First-principles data

formula, case, method, remark, Bader charge of Hf (ground state) [e], "Bader charge of Hf (with the core hole, counting its charge) [e]", adsorbate's gain of Bader electrons with the core hole (which overstates the charge transfer)
"hydroxylated monoclinic HfO2(-111), with 2.3 terminal OH and 2.3 bridging OH per nm²", "Hf atom (in HfI2; bonded to 2 I, and to 3 O of the surface) of the adsorbed product of the step O-H* + O-HfI3* → (O)2HfI2* + HI (earlier: HfI4 binds at O-H and loses I as HI), coverage 0.76 per nm²", r2SCAN on r2SCAN+rVV10 geometries, the product may have lower forms, 2.35, 2.34, 0.52